Calculated properties

* tetragonal lanthanum oxyfluoride, F self-interstitial (F_i): r2SCAN with HSE06 band edges (remark: further charges may be stable) number of unpaired electrons in the 0 charge state 1, number of unpaired electrons in the -1 charge state 0.00
* AlZn2CuS4 [I-42m], Li atom occupying a Zn lattice site (LiZn), at the allowed chemical potentials that minimize its formation energy: r2SCAN with HSE06 band edges (remark: further charges may be stable) defect formation energy ΔH_D,q (q = 0, E_F = E_V) 0.82 eV, defect formation energy ΔH_D,q (q = -1, E_F = E_V) 1.36 eV
* B20 AlPd, diffusion of interstitial Al, path: the easiest: r2SCAN on a learned potential's paths migration energy 0.12 eV
* Ru4Nb3Ta (001) [P4/mmm], a half layer of Nb termination above Ru: r²SCAN azimuthally averaged tensile surface stress 2.6 N/m